Computed values

HSE gives Cs₂CeCl₈ in C2/m a calculated E_g (direct) of 3.19 eV and a calculated SOC-corrected band gap of 3.10 eV. HSE gives KAgPuCl₅ in C2/c a calculated E_g (direct) of 3.50 eV. r²SCAN gives YRh2Zn10 in Fmmm a hyperbolic spectral bandwidth Δ(ħω) of 0.00 eV and an interband ε_2 averaged over 800–2500 nm of 49. r²SCAN predicts that La₂ScIn in P4/mmm has a plasma frequency ω_p of 3.09 eV, an RMS Fermi velocity of 3.41 ×10⁵ m/s, a ρ_0 × λ of 18.5 ×10⁻¹⁶ Ω m², a minimum unscreened plasma frequency of 2.71 eV, a largest intraband plasma frequency of 3.26 eV and a product of resistivity and electron mean free path along the most favourable axis of 17.3 ×10⁻¹⁶ Ω m². r²SCAN predicts that TiMnPt₂ in Pmmm has a per-atom electron population of the occupied Ti(3d) states of 2.9, an occupied Ti 3d band center relative to the Fermi level of -2.41 eV, a per-atom electron population of the occupied Mn(3d) states of 5.5, an occupied Mn 3d band center relative to the Fermi level of -3.40 eV, a per-atom electron population of the occupied Pt(5d) states of 9.0 and an occupied Pt 5d band center relative to the Fermi level of -4.18 eV. r²SCAN gives Nb₄FeGa in P4/mcc a shear modulus of elasticity of 94.0 GPa, an E of 239 GPa, a Poisson ratio of 0.27, a density of 8.29 g/cm^3, a bulk modulus B of 174 GPa and a universal anisotropic index of 0.05. r2SCAN+U gives Tl₃Zn₂MnF₉ in P3̄m1 a mean Bader charge on thallium atoms of 0.88 e, a mean Bader charge on zinc atoms of 1.51 e, a mean Bader charge on manganese atoms of 1.65 e and a mean Bader charge on fluorine atoms of -0.81 e. r²SCAN predicts that TiPdCuIn in F4̄3m has a bulk elastic modulus of 147 GPa. r²SCAN gives Ti2NbGe6 in C222 an electronic DOS at the Fermi energy of 0.32 per eV per atom. r2SCAN+rVV10 gives AgCu₂TeSe₄ in I4̄2m (remark: elastically unstable) a density of 5.79 g/cm^3. r²SCAN gives SmBO₃ in P1̄ an electron effective mass along a direction 10° from [001] of 2.0 m0, a conduction-band effective mass at 32° to the b direction of 2.8 m0 and an effective mass of conduction electrons along a direction inclined 33° to the reciprocal lattice vector a* of 4.4 m0. r2SCAN+U+rVV10 predicts that RbLiFe₂Br₈ in C2/m has a heat of formation of -1.0 eV/atom. r²SCAN gives Mg₂ZnIn₂ in Amm2 a plasma frequency ω_p of 8.60 eV, an RMS Fermi velocity of 12.7 ×10⁵ m/s, a ρ_0 × λ of 8.91 ×10⁻¹⁶ Ω m², a minimum unscreened plasma frequency of 7.77 eV, a largest intraband plasma frequency of 9.22 eV and a product of resistivity and electron mean free path along the most favourable axis of 7.98 ×10⁻¹⁶ Ω m². r2SCAN+rVV10 predicts that C6H15CdN9O3 in Cc has a calculated E_g (direct) of 4.70 eV. r²SCAN predicts that Ba₃Y₂O₅Cl₂ in I4/mmm has a first-neighbor distance r(Y–O) of 2.13 Å, a first-neighbor distance r(Ba–O) of 2.74 Å and a first-neighbor distance r(Y–Cl) of 2.99 Å. r2SCAN+rVV10 predicts that TaNb₂VSe₈ in R3m has a shear modulus of elasticity of 27.4 GPa, an E of 68.3 GPa, a Poisson ratio of 0.25, a density of 6.62 g/cm^3, a bulk modulus B of 36.2 GPa and a universal anisotropic index of 3.5.